rMS-RPBEl gives ZrAl2 [P6/mmm] a density of states within about 0.2 eV of the Fermi level of 0.403 states/eV per atom.